Calculated properties

- Cd1 Pb3 Se3 Te1 (space group Cm): HSEsol (remark: doubtful: the gap is so narrow that the bands may be crossed or inverted) calculated Eg^dir 0.723 eV
- Ba2 O6 Pb1 Zr1 (space group Fm-3m), (111)-plane biaxial strain: +1.5%, cell clamped out of plane: PBEsol calculated Eg^dir 2.078 eV